Calculated properties

- SrAu10Zn2 (P-1): HISS density of states within about 0.4 eV of the Fermi level 0.238 states/eV per atom
- Nb8Pt (Fmmm, no. 69): PBEsol density of states within about 0.4 eV of the Fermi level 0.882 states/eV per atom
- NiPt (C2/m, no. 12), cobalt dopant on a nickel site (Co_Ni) (next to 4 Ni and 8 Pt), substituted fraction x = 1/16: r2SCAN density of states within about 0.4 eV of the Fermi level 0.997 states/eV per atom, spin polarisation near the Fermi level -54.25 %, net spin moment of the cell 20.01 μB, largest spin moment on one atom 2.180 μB
- Ni3Sn (P63/mmc, no. 194), lutetium dopant on a tin site (Lu_Sn), substituted fraction x = 1/6: HSE06 density of states within about 0.4 eV of the Fermi level 0.399 states/eV per atom
- Ba2Ag4BiAs3 (P-4m2, no. 115): LDA (remark: doubtful) density of states within about 0.4 eV of the Fermi level 0.287 states/eV per atom
- Rh2CuGe (Fm-3m, no. 225), iron dopant on a rhodium site (Fe_Rh), substituted fraction x = 1/16: PBEsol (remark: doubtful) density of states within about 0.4 eV of the Fermi level 0.491 states/eV per atom
- ordered Pt2Al1.5In1.5 (Cm, no. 8): mTASK density of states within about 0.4 eV of the Fermi level 0.169 states/eV per atom
- Ta2FeB2 (P4/mbm, no. 127): mTASK density of states within about 0.4 eV of the Fermi level 0.282 states/eV per atom, spin polarisation near the Fermi level -1.69 %, largest spin moment on one atom 2.580 μB
- A15 Nb3Ir, tungsten dopant on an iridium site (W_Ir), substituted fraction x = 1/8: vdW-DF3-opt2 density of states within about 0.4 eV of the Fermi level 0.788 states/eV per atom
- Sr4Fe3IrSi4 (P-4m2, no. 115), neutral missing iron atom (V_Fe) (site 1 of 3), 24-atom supercell: r2SCAN density of states within about 0.4 eV of the Fermi level 0.720 states/eV per atom
- Ti4AuSbN2 (P-6m2, no. 187), neutral missing nitrogen atom (V_N), 32-atom supercell: r²SCAN+SOC density of states within about 0.4 eV of the Fermi level 0.664 states/eV per atom
- Au2Zn2Al (P2/c, no. 13): r²SCAN+SOC density of states within about 0.4 eV of the Fermi level 0.279 states/eV per atom
- TiBi4 (C2/c, no. 15), zirconium dopant on a titanium site (Zr_Ti), substituted fraction x = 1/6: HSE06 density of states within about 0.4 eV of the Fermi level 0.535 states/eV per atom
- Pd8AgZn2 (C2/m, no. 12): PBEsol density of states within about 0.4 eV of the Fermi level 0.818 states/eV per atom, shear modulus (Hill average) 55.14 GPa, Young's modulus (Hill average) 150.1 GPa, Poisson's ratio (Hill average) 0.361, longitudinal speed of sound in a polycrystal 4.717 km/s, transverse speed of sound in a polycrystal 2.202 km/s
- YNi4Sb2 (P42/mnm), neutral Sb-on-Y antisite, 28-atom cell: PBEsol density of states within about 0.4 eV of the Fermi level 0.767 states/eV per atom
- Nb8CN4 (P4/mmm), P substituting for N, 12.5% P: HSE06 density of states within about 0.4 eV of the Fermi level 0.398 states/eV per atom
- MgRh2Si (P4/mmm, no. 123), neutral antisite rhodium on the silicon sublattice (Rh_Si), 32-atom supercell: HSE06 (remark: doubtful: a missing or small moment may come from starting with too little spin, or none) density of states within about 0.4 eV of the Fermi level 0.279 states/eV per atom
- Sc4InC2S (P-6m2): LDA density of states within about 0.4 eV of the Fermi level 0.377 states/eV per atom
- Hf3TaNb2C6 (C2/m): PBEsol density of states within about 0.4 eV of the Fermi level 0.293 states/eV per atom, shear modulus (Hill average) 215.8 GPa, Young's modulus (Hill average) 518.5 GPa, Poisson's ratio (Hill average) 0.202, longitudinal speed of sound in a polycrystal 7.032 km/s, transverse speed of sound in a polycrystal 4.299 km/s
- Ba3Ti2O6 (I4/mmm, no. 139): GAM density of states within about 0.4 eV of the Fermi level 0.450 states/eV per atom
- CoPtNi2 (I-4m2), neutral N interstitial, 32-atom cell: OFR2 density of states within about 0.4 eV of the Fermi level 1.174 states/eV per atom, spin polarisation near the Fermi level -51.42 %, largest spin moment on one atom 1.873 μB
- In3Cu2Co2Sb3 (P3m1, no. 156): r2SCAN density of states within about 0.4 eV of the Fermi level 0.435 states/eV per atom
- IrGe4 (P3121, no. 152), platinum dopant on a germanium site (Pt_Ge) (site 2 of 3), substituted fraction x = 1/24: AM05 density of states within about 0.4 eV of the Fermi level 0.283 states/eV per atom
- Mg2Sc3Ag3 (P-1, no. 2), neutral antisite magnesium on the silver sublattice (Mg_Ag) (8-fold site), 32-atom supercell: rMS-RPBEl density of states within about 0.4 eV of the Fermi level 0.749 states/eV per atom